Computed values

VAg4 (space group C2/m) by r²SCAN -> net magnetic moment 0.00 μB per atom
Co1 Mn1 Ni8 Pd2 (space group P-1), under biaxial strain of +1.6% in the (001) plane by GGA-PBEsol -> net magnetic moment 0.90 μB per atom
FeNiPt6 (space group I4/mmm) by rMS-RPBEl -> net magnetic moment 0.78 μB per atom
Fe5 Ga1 Ge1 Mn1 (space group Amm2), uniaxial [010] strain of +1.5% by GGA-PBEsol -> net magnetic moment 1.42 μB per atom